Calculated properties

bare Cu2O(111), C atom (bonded to O and Mo; one of 4 alike) of intact adsorbed Mo(CO)6, coverage 0.81 per nm² by r2SCAN ΔSCF on r2SCAN+rVV10 geometries (remark: not checked against measurements; another termination may be more stable; the surface is metastable, as it has a lower form; partly dissociated, with a bond stretched by over 18%; includes a rearrangement of the slab; a bond of the surface opens; less sure, as electrons probably drifted into a level that the hole pulls down) → C 1s XPS binding-energy shift w.r.t. C bonded to O and Mo in gas-phase hexacarbonylmolybdenum(0) -1.56 eV, final-state (screening) part of the C 1s shift (relative to C bonded to O and Mo in gaseous hexacarbonylmolybdenum) -1.83 eV
Ru(0001) with 1 ML of H in fcc sites, C atom (in a molecule with no bond to the surface; bonded to 3 H and N; one of 2 alike) of intact adsorbed SiMe3(NMe2), at a coverage of 0.99/nm² by r2SCAN ΔSCF on r2SCAN+rVV10 geometries (remark: not checked against measurements) → core-level C 1s binding-energy shift (relative to C bonded to 3 H and N in gaseous SiMe3(NMe2), after adding the adsorbate-free surface's work function) -1.11 eV, C 1s BE shift (initial-state only, adsorbate-free surface WF added, vs. C bound to 3 H and N in TMSDMA gas) 0.55 eV, final-state contribution to the C 1s core-level shift relative to C bonded to 3 H and N in gas-phase SiMe3(NMe2) (work function of the adsorbate-free surface added) -1.66 eV
bare 2×2 adatom–rest-atom reconstructed (111) face of Si, C atom (in CH3In; bonded to 3 H and In) of reacted InMe3 (split into CH3In (on Si) and 2 × CH3 (on Si)), at a coverage of 0.65/nm² by HSE06 ΔSCF on r2SCAN+rVV10 geometries (remark: not checked against measurements; the real surface's full reconstruction is left out; other products may be lower) → C 1s XPS chemical shift vs. gas-phase In(CH3)3 (C bonded to 3 H and In) -1.28 eV
4H-SiC(1-100)/SiO$_{2}$ interface structure, C atom (bonded to 4 Si at 1.80 to 1.91 Å; 1.8 Å from the defect's centre; 0.3 Å into the 4H-SiC from the interface) at a Si dangling bond (backed by three C) (charge +1; 0.6 Å into the 4H-SiC from the interface) in a stack by PBEsol ΔSCF on HSE06 geometries (remark: atoms' shifts narrowly missed their lab check; one small model of the interface) → E$_{B}$(C 1s, with defect) − E$_{B}$(C 1s, same atom without defect) 0.95 eV, contribution of initial-state effects to the carbon 1s XPS shift compared with the same atom without the defect 1.07 eV, core-hole screening contribution to the C 1s shift with respect to the same atom in the absence of the defect -0.12 eV
hydroxylated monoclinic HfO$_{2}$(-111) surface (2.3 terminal OH/nm², 2.3 bridging OH/nm²), C atom (in C2H6ClSi; bonded to 3 H and Si; one of 2 alike) of reacted SiMe2Cl2 (split into C2H6ClSi (on Hf and O) and Cl (on Hf)), at a coverage of 0.76/nm² by r2SCAN ΔSCF on r2SCAN+rVV10 geometries (remark: not checked against measurements; other products may be lower) → core-level C 1s binding-energy shift (relative to C bonded to 3 H and Si in gaseous SiMe2Cl2) -1.35 eV, initial-state part of the C 1s shift (relative to C bonded to 3 H and Si in gaseous SiMe2Cl2) -0.36 eV, final-state (screening) part of the C 1s shift (relative to C bonded to 3 H and Si in gaseous SiMe2Cl2) -0.99 eV
H-terminated Si$_{0.5}$Ge$_{0.5}$(100)-(2×1) (one H per dimer atom), C atom (in C6H18HfN3; bonded to 3 H and N; one of 6 alike) of the adsorbed product of the step Si-H* + Hf(NMe2)4 → Si-Hf(NMe2)3* + HNMe2, at a coverage of 0.82/nm² by HSE06 ΔSCF on r2SCAN+rVV10 geometries (remark: not checked against measurements; one random arrangement of the alloy; the product may have lower forms) → core-level shift of C 1s, referenced to C bonded to 3 H and N in isolated Hf(NMe2)4, mean of 8 such atoms -0.13 eV
clean anatase TiO$_{2}$(101), C atom (bonded to 3 H and Al; C-Al 1.97 Å) of intact adsorbed AlMe2Cl, at a coverage of 0.86/nm² by r2SCAN ΔSCF on r2SCAN+rVV10 geometries (remark: not checked against measurements) → C 1s binding energy shift relative to C bonded to 3 H and Al in gas-phase AlMe2Cl -1.59 eV, carbon 1s initial-state core-level shift relative to C bonded to 3 H and Al in gaseous AlMe2Cl -0.20 eV, ΔE$_{FS}$ for C 1s relative to C bonded to 3 H and Al in gaseous AlMe2Cl -1.39 eV
Pt(111)-(2×2)-O (θ = 1/4, fcc sites), C atom (in C2H3O; bonded to 3 H and C) of reacted acetic acid (split into C2H3O (on O and Pt) and OH (on Pt)), at a coverage of 0.94/nm² by r2SCAN ΔSCF on r2SCAN+rVV10 geometries (remark: not checked against measurements; other products may be lower) → vacuum-referenced C 1s binding-energy shift (work function of the adsorbate-free surface added) vs. gas-phase AcOH (C bonded to 3 H and C) -1.36 eV, ΔBE_initial(C 1s) vs C bonded to 3 H and C in gas-phase AcOH (adsorbate-free surface WF added) 0.60 eV, final-state term of the C 1s CLS (ref. C bound to 3 H and C in AcOH gas, adsorbate-free surface WF added) -1.96 eV
ordered Hf$_{0.5}$Zr$_{0.5}$O$_{2}$ in Pc, complex of C on the O site and Ti on the Hf site (C$_{O}$–Ti$_{Hf}$), polar orthorhombic phase, Hf and Zr in alternate (001) planes, charge +2, on the O site with 2 Hf at 2.04 to 2.13 Å and 1 Zr at 2.17 Å, atom: C with 2 O at 1.46 to 1.48 Å, 1 Ti at 1.98 Å and 1 Hf at 2.32 Å, part of the defect by PBEsol ΔSCF on r2SCAN geometries (remark: such values missed their lab check) → C 1s binding energy minus that of carbon substituting for oxygen in charge state -2 5.20 eV
hydroxyl-terminated beta-Ga$_{2}$O$_{3}$ (010) surface carrying 5.8 OH/nm² at terminal sites and 5.8 OH/nm² at bridging sites, C atom (in C4H10AlO; bonded to 3 H and C; one of 2 alike) of the adsorbed product of the step O-H* + AlMe2(OiPr) → O-AlMe(OiPr)* + CH4, at a coverage of 0.73/nm² by HSE06 ΔSCF on r2SCAN+rVV10 geometries (remark: not checked against measurements; the product may have lower forms) → C 1s XPS chemical shift vs. C bonded to 3 H and one C in gaseous Me2Al(OiPr) -0.55 eV
pristine RuAl (110) facet, C atom (bonded to H, 2 C and Ru; C-C 1.50 to 1.51 Å, C-Ru 2.14 Å) of intact adsorbed RuCp2, at a coverage of 1.00/nm² by RPBE ΔSCF on r2SCAN+rVV10 geometries (remark: not checked against measurements; partly dissociated, with a bond stretched by over 18%; at best metastable, as a reacted form is lower) → C 1s CLS (reference: C bonded to H, 2 C and Ru in RuCp2 gas, adsorbate-free surface WF added) -1.51 eV
bare α-Al2O3(1-102), C atom (bonded to 3 H and O) of intact adsorbed MeOH, coverage 0.82 per nm² by PBEsol ΔSCF on r2SCAN+rVV10 geometries (remark: not checked against measurements) → shift in carbon 1s binding energy from that of C bonded to 3 H and O in methanol vapor -0.51 eV
amorphous SiO$_{2}$ (OSiMe3: 2.1 nm⁻², OH: 2.1 nm⁻²), C atom (in C5H9N2, which has no bond to the surface; bonded to 3 H and N; C-N 1.46 Å) of reacted 1,3-dimethylimidazol-2-ylidene (turned into C5H9N2 (with H from the slab, with no bond to the surface)), at a coverage of 0.69/nm² by r2SCAN ΔSCF on r2SCAN+rVV10 geometries (remark: not checked against measurements; one small patch, and a learned potential made the glass; the surface is metastable, as it has a lower form; other products may be lower) → core-level C 1s binding-energy shift (relative to C bonded to 3 H and N in gaseous IMe) 0.01 eV, initial-state part of the C 1s shift (relative to C bonded to 3 H and N in gaseous IMe) 0.97 eV, final-state (screening) part of the C 1s shift (relative to C bonded to 3 H and N in gaseous IMe) -0.96 eV
bare Ge(100), with buckled dimers (p(2×2)), C atom (bonded to O and 2 C, and to Ge of the surface) of intact adsorbed hexafluoroacetylacetone (enol), coverage 0.78 per nm² by r2SCAN ΔSCF on r2SCAN+rVV10 geometries (remark: not checked against measurements) → C 1s core-level shift vs. gas-phase hexafluoroacetylacetone (reference C bonded to O and 2 C, 1.31, 1.36 and 1.52 Å from its non-H neighbours) -3.48 eV, initial-state part of the C 1s shift (relative to C bonded to O and 2 C in gaseous Hhfac, 1.31, 1.36 and 1.52 Å from its heavy neighbours) -1.19 eV, final-state (screening) part of the C 1s shift (relative to C bonded to O and 2 C in gaseous Hhfac, 1.31, 1.36 and 1.52 Å from its heavy neighbours) -2.29 eV
uncovered (0001) face of cobalt, C atom (bonded to O and 2 C, and to Co of the surface) of intact adsorbed acetone, at a coverage of 1.19/nm² by PBEsol ΔSCF on r2SCAN+rVV10 geometries (remark: not checked against measurements) → core-level C 1s binding-energy shift (relative to C bonded to O and 2 C in gaseous acetone, after adding the adsorbate-free surface's work function) -3.36 eV
Ir(111)-(2×2)-O (θ = 1/4, fcc sites), C atom (bonded to 2 H and 2 C; one of 2 alike) of intact adsorbed BuSH, at a coverage of 0.98/nm² by RPBE ΔSCF on r2SCAN+rVV10 geometries (remark: not checked against measurements; the hole is probably overscreened in this small cell) → core-level C 1s binding-energy shift (relative to C bonded to 2 H and 2 C in gaseous BuSH, the lower in binding energy of 2 such, after adding the adsorbate-free surface's work function) -0.65 eV